interstitial O in amorphous Ga-Zn-O with an Ga/Zn atomic ratio of 1/2 (site with a peroxo group for q = 0, binding Ga (1.95 Å) and two Zn (2.07, 2.25 Å) through one O, and two Zn (2.07, 2.09 Å) through the other) was studied in HSE06 (relaxed in HSE06) (remark: a learned potential made the glass; not checked against measurements, and a related check on crystals missed; one site in one model), where its transition level ε(0/-) measured down from the CBM equals 1.40 eV, its transition level ε(-/2-) measured down from the CBM equals 1.63 eV, its transition level ε(0/2-) measured from the VBM equals 1.26 eV, its transition level ε(0/-) measured from the VBM equals 1.37 eV and its transition level ε(-/2-) measured from the VBM equals 1.15 eV.
a free-standing (100) film of 6 cation layers cut from antipolar orthorhombic (Pbca) Hf0.5Zr0.5O2 (indexed on a 10.0 × 5.2 × 5.1 Å cell, Hf and Zr in alternate planes, with 2 × (O replaced by NH) on each face per 27 Å² cell) was studied in r²SCAN+rVV10 (remark: not checked against measurements), where its interlayer spacing between cation layers 1 and 2 (numbered from the surface, averaged over both faces) equals 2.186 angstrom, its interlayer spacing between cation layers 2 and 3 (numbered from the surface, averaged over both faces) equals 2.691 angstrom and its interlayer spacing between cation layers 3 and 4 (numbered from the surface, averaged over both faces) equals 2.309 angstrom.
Within DFT-HSE06, wurtzite GaN with Sc on 25% of the cation sites, with the dopants filling adjacent basal planes in turn (stress-free, Ga36Sc12N48 cell) (remark: this method missed its lab check) is found to have a calculated energy band gap (counting any defect levels) of 3.36 eV.
Within DFT (LDA), layered hexagonal (held flat) AlN with Lu on 8.33% of the cation sites (clamped to the wurtzite phase's (0001) plane at +1% biaxial strain, one quasi-random Al44Lu4N48 cell) (remark: not checked against measurements) is found to have a lattice parameter a of 3.171 angstrom and a c of 4.367 angstrom.